{"formula": "Zr3Ti2Co4", "sg": "C2/m", "xc": "r²SCAN", "Zr-4d N(E_F) per eV per Zr atom": 0.71, "Ti-3d N(E_F) per eV per Ti atom": 0.61, "Co-3d N(E_F) per eV per Co atom": 0.48}
{"formula": "Mg5Y6Ge", "sg": "No. 65", "xc": "r²SCAN", "Y-4d N(E_F) per eV per Y atom": 1.35, "Ge-4s N(E_F) per eV per Ge atom": 0.009, "Ge-4p N(E_F) per eV per Ge atom": 0.22}
{"formula": "Sn2CuLa", "sg": "No. 63", "xc": "r²SCAN", "La-5d N(E_F) per eV per La atom": 0.38, "La-4f N(E_F) per eV per La atom": 0.096, "Cu-3d N(E_F) per eV per Cu atom": 0.053, "Sn-5s N(E_F) per eV per Sn atom": 0.044, "Sn-5p N(E_F) per eV per Sn atom": 0.17}
{"formula": "Co2MgLa8", "sg": "No. 12", "xc": "r²SCAN", "La-5d N(E_F) per eV per La atom": 0.94, "La-4f N(E_F) per eV per La atom": 0.10, "Co-3d N(E_F) per eV per Co atom": 0.38}
{"formula": "Fe5Ni2Pt", "sg": "I4/mmm", "xc": "r²SCAN", "Fe-3d N(E_F) per eV per Fe atom": 0.58, "Ni-3d N(E_F) per eV per Ni atom": 0.36, "Pt-5d N(E_F) per eV per Pt atom": 0.26}
{"formula": "PtNiBa2O6", "sg": "No. 225", "xc": "r2SCAN+U", "Ba-5d N(E_F) per eV per Ba atom": 0.090, "Ni-3d N(E_F) per eV per Ni atom": 0.093, "Pt-5d N(E_F) per eV per Pt atom": 1.12, "O-2p N(E_F) per eV per O atom": 0.36}
{"formula": "Zn5Ag6Mg", "sg": "No. 65", "xc": "r²SCAN", "Ag-4d N(E_F) per eV per Ag atom": 0.031, "Zn-3d N(E_F) per eV per Zn atom": 0.004}
{"formula": "Al2HgLi8", "sg": "No. 166", "xc": "r²SCAN", "Hg-5d N(E_F) per eV per Hg atom": 0.008, "Al-3p N(E_F) per eV per Al atom": 0.81}